Simulation summary

Formula; Symmetry; Method; Result
Y6SbP2Se3; C2/m, no. 12; r2SCAN meta-GGA; "reflectance at 450 nm 27 %; reflectance at 550 nm 21 %; reflectance at 633 nm 16 %; reflectance at 650 nm 15 %"
AgBiNiF6; P-31c, no. 163; HSE06 hybrid DFT; magnitude of the largest Ni magnetic moment within atomic spheres 1.76 μ_B
LaFe2In; Pmma; r2SCAN meta-GGA; "minimum Fe–Fe interatomic distance 2.50 Å; nearest-neighbour Fe–In distance 2.78 Å; nearest-neighbour La–Fe distance 2.91 Å"
MgIrGa4; Pmma, no. 51; r2SCAN meta-GGA; "reflectance at 450 nm 59 %; reflectance at 550 nm 60 %; reflectance at 633 nm 56 %; reflectance at 650 nm 55 %"
L21 Au2CuAl; -; r2SCAN meta-GGA; "position of the reflectivity dip 560 nm; reflectance R(λ_dip) 51 %"
Ca6VO8; I4/mmm, no. 139; r²SCAN+U; "per-atom electron population of the occupied V(3d) states 2.9; occupied V 3d band centre relative to the VBM -3.51 eV; per-atom electron population of the occupied O(2p) states 5.3; occupied O 2p band centre relative to the VBM -3.14 eV"
Mg5Hf3; P4/mmm; r2SCAN meta-GGA; "color coordinate L* 90; CIELAB a* 0.00; colour coordinate b* 2; CIELAB chroma C* 2"
BiFeO3; R-3c; r²SCAN+U; effective mass of electrons 0.68 m_e
NaV(SO4)2; C2/m; r²SCAN+U; "B/G ratio 1.41; longitudinal sound velocity 5.32 km/s; vt 3.21 km/s; average sound speed v_avg 3.55 km/s; Debye temperature 458 K; minimum lattice thermal conductivity κ_min 1.2 W/mK"
AgBi2TeO8; C2/m, no. 12; r2SCAN meta-GGA; "bare intraband plasma frequency ħω_p 2.10 eV; lowest of the three principal unscreened plasma energies 1.69 eV; lowest plasmon excitation energy 1.26 eV; width of the transparent window on the high-energy side of the plasmon 0.00 eV; percentage of solar radiation absorbed by an opaque slab 72 %; T_vis of a 10 nm film 72 %"
SrAg2SnF8; P2/m, no. 10; r2SCAN meta-GGA; r2SCAN band gap before spin-orbit correction 1.81 eV
Na2HF; R-3m, no. 166; r2SCAN meta-GGA; E_f -1.61 eV/atom
Cs3Tm2YS6; C2/m, no. 12; r²SCAN+rVV10 shifted to the HSE06 gap; "RI (λ = 589 nm, ⊥ ab plane) 2.23; index of refraction for b-polarized light (589 nm) 2.29; refractive index at 589 nm for light polarized along a 2.29"
CsRbCu2F8; I-4, no. 82; r²SCAN shifted to the HSE06 gap; "refractive index perpendicular to the c axis at 589 nm 1.72; refractive index nc at 589 nm 1.43"
ZrCoNiSn; F-43m, no. 216; r2SCAN meta-GGA; "per-atom electron population of the occupied Sn(5s) states 1.3; occupied Sn 5s band centre relative to EF -9.09 eV; per-atom electron population of the occupied Sn(5p) states 3.2; occupied Sn 5p band centre relative to EF -4.21 eV"
Sc2HfS5; Cmcm, no. 63; r2SCAN meta-GGA; B0 66 GPa